DFT results

DFT (r2SCAN) predicts that C54 TiGe2 has a frequency of the lowest Γ-point optical mode (negative values denote imaginary frequencies) of 96.72 cm⁻¹. optPBE-vdW gives tetragonal LaZn2Al2 (P4/mmm) (on the lattice of SrZn2Al2) a frequency of the lowest Γ-point optical mode (negative values denote imaginary frequencies) of 99.08 cm⁻¹.